{"formula": "Pt3Ni8W", "sg": "Pm, no. 6", "xc": "DFT-r2SCAN", "magnetic moment [μB per atom]": 0.48}
{"formula": "VKCl2F2", "sg": "Cmmm, no. 65", "xc": "r2SCAN+U", "magnetic moment [μB per atom]": 0.00}
{"formula": "Sr8PN2", "sg": "C2/m, no. 12", "xc": "r2SCAN+rVV10", "magnetic moment [μB per atom]": 0.08}
{"formula": "MgCu7Y8O20", "sg": "P1, no. 1", "xc": "DFT-r2SCAN", "magnetic moment [μB per atom]": 0.03}
{"formula": "NH4MnCl3", "sg": "P21/c", "xc": "r2SCAN+U+rVV10", "magnetic moment [μB per atom]": 0.00}
{"formula": "GdKFr2Cl6", "sg": "Fm-3m, no. 225", "xc": "r2SCAN+rVV10", "magnetic moment [μB per atom]": 0.70}
{"formula": "CuPdMn2N", "sg": "P4/mmm, no. 123", "xc": "DFT-r2SCAN", "magnetic moment [μB per atom]": 0.00}
{"formula": "Na2FeU2(C2O4)6·4H2O", "sg": "P-1, no. 2", "xc": "r2SCAN+U", "magnetic moment [μB per atom]": 0.15}
{"formula": "Co12Sr2P7", "sg": "P-6, no. 174", "xc": "DFT-r2SCAN", "magnetic moment [μB per atom]": 0.38}
{"formula": "UTlK2Cl8", "sg": "P2/m, no. 10", "xc": "r2SCAN+U", "magnetic moment [μB per atom]": 0.08}
{"formula": "Pu3NpK4O8", "sg": "R-3m, no. 166", "xc": "DFT-r2SCAN", "magnetic moment [μB per atom]": 0.00}
{"formula": "RhH2Cl6", "sg": "C2/c, no. 15", "xc": "r2SCAN+rVV10", "magnetic moment [μB per atom]": 0.00}